Simulation summary

DFT (PBE) predicts that GeSi2N4 (Imma) (+0.8% biaxial strain in the (001) plane) has a longest center-to-vertex distance in the Si coordination polyhedron of 1.941 angstrom and a (001) out-of-plane strain of -0.580 %.

DFT (PBEsol) gives ordered Sn0.25Si0.75O2 (C2) (remark: doubtful) a reciprocal of the direction-averaged inverse hole effective mass of 4.180 m_e.